## triclinic Y4NiMn3O12 in P-1, temperature: 300
DFT-HSE06 results
remark: without scattering by spins, k-mesh untested
lattice thermal conductivity in its best direction at 300 K by the Boltzmann equation in HSE06: 5.88 W/(m K)
mean lattice thermal conductivity with one isotope of each element at 300 K by the Boltzmann equation in HSE06: 5.40 W/(m K)
lattice thermal conductivity along a at 300 K by the Boltzmann equation in HSE06: 5.72 W/(m K)
lattice thermal conductivity along b at 300 K by the Boltzmann equation in HSE06: 5.42 W/(m K)
lattice thermal conductivity along c at 300 K by the Boltzmann equation in HSE06: 5.02 W/(m K)

## inverse trirutile Cr2TeO6, temperature: 300
DFT-HSE06 results
remark: without scattering by spins
lattice thermal conductivity in its best direction at 300 K by the Boltzmann equation in HSE06: 55.10 W/(m K)
mean lattice thermal conductivity with one isotope of each element at 300 K by the Boltzmann equation in HSE06: 47.80 W/(m K)
lattice thermal conductivity along a at 300 K by the Boltzmann equation in HSE06: 41.43 W/(m K)
lattice thermal conductivity along b at 300 K by the Boltzmann equation in HSE06: 41.43 W/(m K)
lattice thermal conductivity along c at 300 K by the Boltzmann equation in HSE06: 55.10 W/(m K)